* cubic Li3Bi (Fm-3m): PET-OMat-S (machine-learned potential) mean atomic volume 19 A^3/atom
* C6 Ta4 V1 W1 (P3m1): PET-MAD-S 1.6 (machine-learned potential) mean atomic volume 11 A^3/atom
* ZrCu (P-6m2): PBE mean atomic volume 18 A^3/atom
* Ag1 Cl6 Cs1 Rb1 Sb1 (F4̄3m): r2SCAN mean atomic volume 30 A^3/atom